First-principles data

r²SCAN+D3(BJ) run on Ba2Cd2O2SeTe (P3m1), on the lattice of Ba2Zn2O2SeTe finished: theoretical E_gap = 1.52 eV